Computed values

[r2SCAN] trigonal RuIrBr6 (space group #162), neutral native Ir interstitial (Ir_i), 24-atom cell (remark: doubtful): DOS within ~0.4 eV of E_F = 0.390 states/eV per atom
[PBE] cubic Nb6AlSb (space group #200) (remark: doubtful): DOS within ~0.4 eV of E_F = 1.057 states/eV per atom